Calculated properties

aqueous [Mg(C6H5O2)(H2O)4]⁺, octahedral, singlet, ligand bound by 1 phenolic O and 1 phenolic OH, protonated at coordinated phenolic O; ligand, in any protonation state: catecholate
functional: B3LYP-D4/C-PCM with 12 explicit outer waters
mean bond length from Mg to the ligand's phenolic O: 2.057 angstrom
mean bond length from Mg to the ligand's phenolic OH: 2.109 Å
average Mg–OH₂ bond length: 2.106 angstrom
number of solute–outer water hydrogen bonds with the solute as donor: 9
number of H-bonds accepted by the solute from the outer waters: 5